With DFT (PBEsol), we obtain for orthorhombic B₄AlSb₃As₂ [Imm2, No. 44] (remark: without LO-TO splitting) a highest-frequency Γ mode without LO–TO splitting of 629 cm⁻¹.